| compound | functional | remark | result |
|---|---|---|---|
| the gas-phase reaction [BeMe2]2 → 2 BeMe2 | ωB97M-V//PBE0-D3(BJ) | not checked against measurements | Gibbs free energy change of the reaction at 500 K and 1 bar -16 kJ mol⁻¹ |
| the gas-phase reaction Zr(OtBu)4 + H2S → Zr(OtBu)3(SH) + tBuOH | ωB97M-V//PBE0-D3(BJ) | not checked against measurements | Gibbs free energy change of the reaction at 500 K and 1 bar 30 kJ mol⁻¹; Gibbs free energy change of the reaction at 700 K and 1 bar 24 kJ mol⁻¹ |